DFT results

Crystal & Case & Theory & Remark & Result \\
\hline
amorphous InGaZnO4 of low density (5.53 g/cm³) & O atom (of those within 4 Å) whose 1s level changes most at an O vacancy (charge +2) & r2SCAN with a full core hole & such values missed their lab check; a learned potential made the glass; some sites include a lasting rearrangement of the glass & mean O K-edge absorption onset over the 3 sites bonded to 2 In, 1 Ga and 1 Zn (cross-section threshold 0.25 Mb, 1 eV broadening, calibrated to the measured ZnO peak) 531.49 eV; mean O K-edge absorption onset over the 4 sites bonded to 1 In, 1 Ga and 1 Zn (cross-section threshold 0.25 Mb, 1 eV broadening, calibrated to the measured ZnO peak) 531.72 eV; mean O K-edge absorption onset over the 4 sites bonded to 1 In, 1 Ga and 2 Zn (cross-section threshold 0.25 Mb, 1 eV broadening, calibrated to the measured ZnO peak) 532.00 eV; O K-edge XAS centroid (528–548 eV, 1 eV broadening, calibrated to the measured ZnO peak, averaged over 33 sites) 538.38 eV; O K-edge XANES centroid energy (min. of 33 sites, range 528–548 eV, broadening 1 eV, calibrated to the expt. ZnO peak) 537.81 eV; normalized first moment of the O K-edge XAS over 528–548 eV (1 eV broadening, energy axis aligned to the experimental ZnO peak, highest of 33 sites) 539.15 eV \\
amorphous multicomponent oxide with In, Ga and Zn cations in a mole ratio of 3:2:1 & O atom (neighbours Ga at 1.82 Å (which has 4 O), Zn at 1.95 Å (4 O), Ga at 1.98 Å (5 O)), quenched structure 6, no defects, broadening of 1 eV, energy axis shifted so the ZnO peak matches experiment & r2SCAN with a full core hole & such values missed their lab check; a learned potential made the glass & O K-edge absorption threshold (taken at a cross-section of 0.25 Mb) 532.33 eV; centre of gravity of the oxygen K-edge X-ray absorption spectrum over 528–548 eV 538.54 eV; oxygen K-edge absorption peak energy (1st of 3 peaks) 535.3 eV; E$_{peak}$ (O K-edge XAS, 2nd of 3 peaks) 540.3 eV; energy of the 3rd of 3 absorption maxima at the oxygen K edge 546.3 eV \\
indium zinc oxide (amorphous, 5 In per 1 Zn) & mean spectrum of 56 random O atoms, without defects, with a broadening of 1 eV, energy calibration based on the measured peak position of ZnO & r2SCAN with half a core hole & such values missed their lab check; a learned potential made the glass & O K-edge absorption threshold (taken at a cross-section of 0.25 Mb) 531.28 eV; centre of gravity of the oxygen K-edge X-ray absorption spectrum over 528–548 eV 538.38 eV; oxygen K-edge absorption peak energy (1st of 2 peaks) 533.5 eV; E$_{peak}$ (O K-edge XAS, 2nd of 2 peaks) 538.3 eV \\
amorphous multicomponent oxide with In, Ga and Zn cations in a mole ratio of 2:1:3 & O atom (of a hydroxyl; neighbours Zn at 2.07 Å (which has 5 O), In at 2.23 Å (6 O), In at 2.30 Å (6 O); H at 0.986 Å; 0.99 Å from the defect) at interstitial H (charge +1; as a hydroxyl; nearest metals In at 2.3 Å, Zn at 2.5 Å, In at 2.6 Å, Zn at 3.0 Å and In at 3.1 Å), broadening of 1 eV, energy axis shifted so the ZnO peak matches experiment & LAK with a full core hole on r2SCAN geometries & such values missed their lab check; a learned potential made the glass & O K-edge absorption threshold (taken at a cross-section of 0.25 Mb) 533.84 eV; centre of gravity of the oxygen K-edge X-ray absorption spectrum over 528–548 eV 539.01 eV; oxygen K-edge absorption peak energy (1st of 2 peaks) 536.3 eV; E$_{peak}$ (O K-edge XAS, 2nd of 2 peaks) 539.2 eV \\
indium zinc oxide (amorphous, 1 In per 3 Zn) & O atom (neighbours Zn at 2.01 Å (which has 4 O), Zn at 2.01 Å (5 O), In at 2.09 Å (5 O), Zn at 2.10 Å (4 O)), quenched structure 6, no defects, broadening of 1 eV, energy axis shifted so the ZnO peak matches experiment & r2SCAN with a full core hole & such values missed their lab check; a learned potential made the glass & O K-edge absorption threshold (taken at a cross-section of 0.25 Mb) 531.60 eV; centre of gravity of the oxygen K-edge X-ray absorption spectrum over 528–548 eV 538.64 eV; oxygen K-edge absorption peak energy (1st of 4 peaks) 534.9 eV; E$_{peak}$ (O K-edge XAS, 2nd of 4 peaks) 537.0 eV; energy of the 3rd of 4 absorption maxima at the oxygen K edge 542.4 eV; energy position of peak 4 of 4 in the O K-edge X-ray absorption near-edge structure 547.1 eV \\
amorphous In-Ga-Zn oxide (In:Ga:Zn = 2:1:1) & O atom (neighbours Ga at 1.91 Å (which has 4 O), Zn at 1.96 Å (4 O), In at 2.24 Å (6 O), In at 2.33 Å (6 O); 2.3 Å from the defect) at an O vacancy (charge +2; the missing O was bonded to 1 In and 2 Ga; nearest metals In at 2.0 Å, Ga at 2.6 Å, Ga at 2.7 Å, Zn at 3.1 Å and Zn at 3.3 Å), 1 eV broadening, energy scale calibrated to ZnO's measured peak & LAK with a full core hole on r2SCAN geometries & such values missed their lab check; a learned potential made the glass & O K-edge absorption threshold (taken at a cross-section of 0.25 Mb) 531.51 eV; centre of gravity of the oxygen K-edge X-ray absorption spectrum over 528–548 eV 538.59 eV; oxygen K-edge absorption peak energy (1st of 4 peaks) 532.8 eV; E$_{peak}$ (O K-edge XAS, 2nd of 4 peaks) 538.8 eV; energy of the 3rd of 4 absorption maxima at the oxygen K edge 541.3 eV; energy position of peak 4 of 4 in the O K-edge X-ray absorption near-edge structure 545.8 eV \\
amorphous multicomponent oxide with In, Ga and Zn cations in a mole ratio of 2:2:1 & O atom (neighbours Zn at 1.94 Å (which has 4 O), In at 2.17 Å (5 O), In at 2.23 Å (6 O), In at 2.29 Å (6 O)), quenched structure 1, no defects, broadening of 1 eV, energy axis shifted so the ZnO peak matches experiment & r2SCAN with half a core hole & such values missed their lab check; a learned potential made the glass & O K-edge absorption threshold (taken at a cross-section of 0.25 Mb) 531.27 eV; centre of gravity of the oxygen K-edge X-ray absorption spectrum over 528–548 eV 538.50 eV; oxygen K-edge absorption peak energy (1st of 4 peaks) 532.7 eV; E$_{peak}$ (O K-edge XAS, 2nd of 4 peaks) 534.0 eV; energy of the 3rd of 4 absorption maxima at the oxygen K edge 538.1 eV; energy position of peak 4 of 4 in the O K-edge X-ray absorption near-edge structure 540.2 eV \\
amorphous Ga-Zn oxide (Ga:Zn = 5:1) & O atom (neighbours Ga at 1.83 Å (which has 4 O), Ga at 1.90 Å (3 O), Zn at 1.99 Å (4 O); 3.01 Å from the defect) at an O vacancy (charge 0; the missing O was bonded to 2 Ga and 1 Zn; nearest metals Ga at 1.6 Å, Ga at 1.8 Å, Zn at 2.5 Å, Ga at 3.0 Å and Ga at 3.3 Å), 1 eV broadening, energy scale calibrated to ZnO's measured peak & r2SCAN with a full core hole & such values missed their lab check; a learned potential made the glass & O K-edge absorption threshold (taken at a cross-section of 0.25 Mb) 531.94 eV; centre of gravity of the oxygen K-edge X-ray absorption spectrum over 528–548 eV 538.88 eV; oxygen K-edge absorption peak energy (1st of 3 peaks) 534.8 eV; E$_{peak}$ (O K-edge XAS, 2nd of 3 peaks) 540.7 eV; energy of the 3rd of 3 absorption maxima at the oxygen K edge 544.4 eV \\
Ga$_2$O$_3$ in the amorphous state & O atom (neighbours Ga at 1.82 Å (which has 4 O), Ga at 1.93 Å (5 O), Ga at 1.95 Å (5 O)), quenched structure 8, no defects, broadening of 1 eV, energy axis shifted so the ZnO peak matches experiment & r2SCAN with half a core hole & such values missed their lab check; a learned potential made the glass & O K-edge absorption threshold (taken at a cross-section of 0.25 Mb) 532.62 eV; centre of gravity of the oxygen K-edge X-ray absorption spectrum over 528–548 eV 539.51 eV; oxygen K-edge absorption peak energy (1st of 4 peaks) 536.0 eV; E$_{peak}$ (O K-edge XAS, 2nd of 4 peaks) 539.4 eV; energy of the 3rd of 4 absorption maxima at the oxygen K edge 542.4 eV; energy position of peak 4 of 4 in the O K-edge X-ray absorption near-edge structure 543.8 eV \\
amorphous multicomponent oxide with In, Ga and Zn cations in a mole ratio of 1:3:2 & O atom (neighbours Ga at 1.83 Å (which has 4 O), Zn at 1.97 Å (4 O), In at 2.08 Å (4 O)), quenched structure 7, no defects, broadening of 1 eV, energy axis shifted so the ZnO peak matches experiment & r2SCAN with half a core hole & such values missed their lab check; a learned potential made the glass & O K-edge absorption threshold (taken at a cross-section of 0.25 Mb) 531.99 eV; centre of gravity of the oxygen K-edge X-ray absorption spectrum over 528–548 eV 538.79 eV; oxygen K-edge absorption peak energy (1st of 3 peaks) 533.6 eV; E$_{peak}$ (O K-edge XAS, 2nd of 3 peaks) 536.9 eV; energy of the 3rd of 3 absorption maxima at the oxygen K edge 545.0 eV \\
indium gallium oxide (amorphous, 1 In per 1 Ga) & O atom (neighbours Ga at 1.86 Å (which has 5 O), In at 2.07 Å (4 O), In at 2.16 Å (5 O); 2.78 Å from the defect) at an O vacancy (charge 0; the missing O was bonded to 3 In and 1 Ga; nearest metals Ga at 1.6 Å, In at 2.1 Å, In at 2.3 Å, In at 2.6 Å and In at 3.2 Å), broadening of 1 eV, energy axis shifted so the ZnO peak matches experiment & LAK with a full core hole on r2SCAN geometries & such values missed their lab check; a learned potential made the glass & O K-edge absorption threshold (taken at a cross-section of 0.25 Mb) 531.51 eV; centre of gravity of the oxygen K-edge X-ray absorption spectrum over 528–548 eV 538.44 eV; oxygen K-edge absorption peak energy (1st of 2 peaks) 533.9 eV; E$_{peak}$ (O K-edge XAS, 2nd of 2 peaks) 538.5 eV \\
indium gallium oxide (amorphous, 1 In per 2 Ga) & O atom (neighbours Ga at 1.81 Å (which has 4 O), Ga at 1.89 Å (6 O), In at 2.03 Å (5 O); 2.52 Å from the defect) at an O vacancy (charge 0; the missing O was bonded to 2 In and 2 Ga; nearest metals Ga at 1.8 Å, In at 1.8 Å, Ga at 2.2 Å, In at 2.8 Å and Ga at 3.5 Å), broadening of 1 eV, energy axis shifted so the ZnO peak matches experiment & r2SCAN with a full core hole & such values missed their lab check; a learned potential made the glass; includes a lasting rearrangement of the glass & O K-edge absorption threshold (taken at a cross-section of 0.25 Mb) 532.10 eV; centre of gravity of the oxygen K-edge X-ray absorption spectrum over 528–548 eV 539.16 eV; oxygen K-edge absorption peak energy (1st of 2 peaks) 534.4 eV; E$_{peak}$ (O K-edge XAS, 2nd of 2 peaks) 538.8 eV \\
amorphous Ga-Zn oxide (Ga:Zn = 1:1) & O atom (neighbours Ga at 1.86 Å (which has 4 O), Ga at 1.89 Å (4 O), Zn at 1.97 Å (4 O)), defect-free, quenched sample 8, 1 eV broadening, energy scale calibrated to ZnO's measured peak & r2SCAN with half a core hole & such values missed their lab check; a learned potential made the glass & O K-edge absorption threshold (taken at a cross-section of 0.25 Mb) 532.64 eV; centre of gravity of the oxygen K-edge X-ray absorption spectrum over 528–548 eV 538.86 eV; oxygen K-edge absorption peak energy (1st of 2 peaks) 537.2 eV; E$_{peak}$ (O K-edge XAS, 2nd of 2 peaks) 542.4 eV \\
amorphous multicomponent oxide with In, Ga and Zn cations in a mole ratio of 1:3:6 & O atom (neighbours Zn at 2.03 Å (which has 4 O), Zn at 2.03 Å (4 O), In at 2.16 Å (6 O), In at 2.16 Å (5 O)), quenched structure 6, no defects, broadening of 1 eV, energy axis shifted so the ZnO peak matches experiment & r2SCAN with half a core hole & such values missed their lab check; a learned potential made the glass & O K-edge absorption threshold (taken at a cross-section of 0.25 Mb) 531.75 eV; centre of gravity of the oxygen K-edge X-ray absorption spectrum over 528–548 eV 538.31 eV; oxygen K-edge absorption peak energy (1st of 3 peaks) 533.8 eV; E$_{peak}$ (O K-edge XAS, 2nd of 3 peaks) 537.5 eV; energy of the 3rd of 3 absorption maxima at the oxygen K edge 546.8 eV \\
indium zinc oxide (amorphous, 1 In per 2 Zn) & O atom (neighbours Zn at 2.00 Å (which has 4 O), Zn at 2.03 Å (5 O), In at 2.13 Å (5 O), In at 2.19 Å (5 O)), quenched structure 3, no defects, broadening of 1 eV, energy axis shifted so the ZnO peak matches experiment & r2SCAN with a full core hole & such values missed their lab check; a learned potential made the glass & O K-edge absorption threshold (taken at a cross-section of 0.25 Mb) 531.57 eV; centre of gravity of the oxygen K-edge X-ray absorption spectrum over 528–548 eV 538.67 eV; oxygen K-edge absorption peak energy (1st of 3 peaks) 533.4 eV; E$_{peak}$ (O K-edge XAS, 2nd of 3 peaks) 539.0 eV; energy of the 3rd of 3 absorption maxima at the oxygen K edge 546.2 eV \\
indium gallium oxide (amorphous, 1 In per 5 Ga) & O atom (neighbours Ga at 1.87 Å (which has 4 O), Ga at 1.93 Å (4 O), Ga at 2.01 Å (4 O); 1.69 Å from the defect) at an O vacancy (charge +2; the missing O was bonded to 3 Ga; nearest metals Ga at 1.7 Å, Ga at 2.1 Å, Ga at 2.2 Å, Ga at 2.4 Å and Ga at 3.2 Å), broadening of 1 eV, energy axis shifted so the ZnO peak matches experiment & r2SCAN with half a core hole & such values missed their lab check; a learned potential made the glass & O K-edge absorption threshold (taken at a cross-section of 0.25 Mb) 532.92 eV; centre of gravity of the oxygen K-edge X-ray absorption spectrum over 528–548 eV 538.81 eV; oxygen K-edge absorption peak energy (1st of 3 peaks) 534.9 eV; E$_{peak}$ (O K-edge XAS, 2nd of 3 peaks) 537.7 eV; energy of the 3rd of 3 absorption maxima at the oxygen K edge 542.0 eV \\
amorphous In-Ga oxide (In:Ga = 2:1) & O atom (neighbours In at 2.04 Å (which has 4 O), In at 2.14 Å (6 O), In at 2.22 Å (6 O)), defect-free, quenched sample 6, rearranged to a lower form, 1 eV broadening, energy scale calibrated to ZnO's measured peak & r2SCAN with half a core hole & such values missed their lab check; a learned potential made the glass & O K-edge absorption threshold (taken at a cross-section of 0.25 Mb) 530.83 eV; centre of gravity of the oxygen K-edge X-ray absorption spectrum over 528–548 eV 538.25 eV; oxygen K-edge absorption peak energy (1st of 3 peaks) 532.6 eV; E$_{peak}$ (O K-edge XAS, 2nd of 3 peaks) 538.8 eV; energy of the 3rd of 3 absorption maxima at the oxygen K edge 544.2 eV \\
amorphous In-Ga-Zn oxide (In:Ga:Zn = 1:4:1) & O atom (neighbours Ga at 1.85 Å (which has 5 O), Ga at 1.93 Å (5 O), In at 2.11 Å (5 O)), defect-free, quenched sample 7, 1 eV broadening, energy scale calibrated to ZnO's measured peak & LAK with a full core hole on r2SCAN geometries & such values missed their lab check; a learned potential made the glass & O K-edge absorption threshold (taken at a cross-section of 0.25 Mb) 531.96 eV; centre of gravity of the oxygen K-edge X-ray absorption spectrum over 528–548 eV 538.55 eV; oxygen K-edge absorption peak energy (1st of 2 peaks) 534.9 eV; E$_{peak}$ (O K-edge XAS, 2nd of 2 peaks) 536.7 eV \\
gallium zinc oxide (amorphous, 2 Ga per 1 Zn) & O atom (neighbours Ga at 1.83 Å (which has 3 O), Ga at 1.98 Å (5 O), Ga at 2.07 Å (5 O); 2.87 Å from the defect) at an O vacancy (charge 0; the missing O was bonded to 2 Ga and 1 Zn; nearest metals Ga at 1.5 Å, Ga at 1.6 Å, Zn at 1.6 Å, Zn at 3.7 Å and Ga at 3.8 Å), broadening of 1 eV, energy axis shifted so the ZnO peak matches experiment & LAK with a full core hole on r2SCAN geometries & such values missed their lab check; a learned potential made the glass & O K-edge absorption threshold (taken at a cross-section of 0.25 Mb) 531.65 eV; centre of gravity of the oxygen K-edge X-ray absorption spectrum over 528–548 eV 538.98 eV; oxygen K-edge absorption peak energy (1st of 2 peaks) 534.5 eV; E$_{peak}$ (O K-edge XAS, 2nd of 2 peaks) 539.3 eV \\
amorphous multicomponent oxide with In, Ga and Zn cations in a mole ratio of 2:3:1 & O atom (neighbours Ga at 1.87 Å (which has 6 O), In at 2.08 Å (6 O), In at 2.12 Å (5 O); 3.84 Å from the defect) at an O vacancy (charge +2; the missing O was bonded to 2 In and 2 Zn; nearest metals In at 1.8 Å, Zn at 2.0 Å, Zn at 2.3 Å, In at 3.0 Å and Ga at 3.3 Å), broadening of 1 eV, energy axis shifted so the ZnO peak matches experiment & r2SCAN with a full core hole & such values missed their lab check; a learned potential made the glass & O K-edge absorption threshold (taken at a cross-section of 0.25 Mb) 531.69 eV; centre of gravity of the oxygen K-edge X-ray absorption spectrum over 528–548 eV 538.70 eV; oxygen K-edge absorption peak energy (1st of 3 peaks) 533.1 eV; E$_{peak}$ (O K-edge XAS, 2nd of 3 peaks) 539.4 eV; energy of the 3rd of 3 absorption maxima at the oxygen K edge 546.4 eV \\
indium zinc oxide (amorphous, 1 In per 5 Zn) & O atom (neighbours Zn at 1.84 Å (which has 4 O), Zn at 1.98 Å (4 O), Zn at 2.05 Å (5 O), In at 2.16 Å (6 O)), quenched structure 3, no defects, broadening of 1 eV, energy axis shifted so the ZnO peak matches experiment & LAK with a full core hole on r2SCAN geometries & such values missed their lab check; a learned potential made the glass & O K-edge absorption threshold (taken at a cross-section of 0.25 Mb) 531.88 eV; centre of gravity of the oxygen K-edge X-ray absorption spectrum over 528–548 eV 538.93 eV; oxygen K-edge absorption peak energy (1st of 4 peaks) 533.6 eV; E$_{peak}$ (O K-edge XAS, 2nd of 4 peaks) 537.6 eV; energy of the 3rd of 4 absorption maxima at the oxygen K edge 541.0 eV; energy position of peak 4 of 4 in the O K-edge X-ray absorption near-edge structure 545.1 eV \\
indium zinc oxide (amorphous, 2 In per 1 Zn) & O atom (neighbours Zn at 1.99 Å (which has 4 O), In at 2.09 Å (6 O), In at 2.11 Å (4 O), In at 2.22 Å (6 O); 3.51 Å from the defect) at an O vacancy (charge 0; the missing O was bonded to 3 In; nearest metals In at 1.7 Å, In at 2.1 Å, In at 3.4 Å, In at 3.6 Å and In at 3.8 Å), broadening of 1 eV, energy axis shifted so the ZnO peak matches experiment & r2SCAN with a full core hole & such values missed their lab check; a learned potential made the glass; it may ionize in a larger cell & O K-edge absorption threshold (taken at a cross-section of 0.25 Mb) 532.20 eV; centre of gravity of the oxygen K-edge X-ray absorption spectrum over 528–548 eV 538.63 eV; oxygen K-edge absorption peak energy (1st of 4 peaks) 535.4 eV; E$_{peak}$ (O K-edge XAS, 2nd of 4 peaks) 539.5 eV; energy of the 3rd of 4 absorption maxima at the oxygen K edge 541.7 eV; energy position of peak 4 of 4 in the O K-edge X-ray absorption near-edge structure 544.7 eV \\
amorphous multicomponent oxide with In, Ga and Zn cations in a mole ratio of 1:2:1 & O atom (neighbours Ga at 1.90 Å (which has 4 O), Zn at 1.99 Å (4 O), Zn at 2.00 Å (5 O), In at 2.19 Å (5 O)), defect-free, quenched sample 5, rearranged to a lower-energy structure, broadened by 1 eV, energy axis aligned to the experimental ZnO peak & r2SCAN with a full core hole & such values missed their lab check; a learned potential made the glass & O K-edge absorption threshold (taken at a cross-section of 0.25 Mb) 532.38 eV; centre of gravity of the oxygen K-edge X-ray absorption spectrum over 528–548 eV 538.92 eV; oxygen K-edge absorption peak energy (1st of 2 peaks) 535.0 eV; E$_{peak}$ (O K-edge XAS, 2nd of 2 peaks) 541.4 eV \\
amorphous multicomponent oxide with In, Ga and Zn cations in a mole ratio of 1:1:2 & O atom (neighbours Ga at 1.83 Å (which has 4 O), Ga at 1.85 Å (4 O), Zn at 2.14 Å (4 O); 3.19 Å from the defect) at an O vacancy (charge 0; the missing O was bonded to 1 In and 2 Zn; nearest metals Zn at 1.9 Å, Zn at 2.0 Å, Ga at 2.7 Å, In at 2.7 Å and Zn at 3.5 Å), broadening of 1 eV, energy axis shifted so the ZnO peak matches experiment & LAK with a full core hole on r2SCAN geometries & such values missed their lab check; a learned potential made the glass & O K-edge absorption threshold (taken at a cross-section of 0.25 Mb) 532.12 eV; centre of gravity of the oxygen K-edge X-ray absorption spectrum over 528–548 eV 538.49 eV; oxygen K-edge absorption peak energy (1st of 3 peaks) 534.6 eV; E$_{peak}$ (O K-edge XAS, 2nd of 3 peaks) 539.2 eV; energy of the 3rd of 3 absorption maxima at the oxygen K edge 542.7 eV \\